Computed values

formula  method  remark  activation energy relative to the separately adsorbed reactants [eV]
reaction RhCl(PF₃)₂* + AlI₃* → Rh(PF₃)₂* + AlClI₃* on the Al/Rh-terminated RhAl(110) surface  r2SCAN+rVV10//rev-vdW-DF2  the same calculation in rev-vdW-DF2 missed its lab check; only an estimate, as no saddle converged; further bonds break past the saddle  0.33